DFT results

According to RPBE, diffusion of the interstitial B along the (211) twin boundary in C11b MoSi2 (remark: not checked against measurements; some host atoms leave their sites in the lowest form) has a segregation energy of the defect from the MoSi$_{2}$ lattice interior (negative = trapped at the boundary) of -1.15 eV.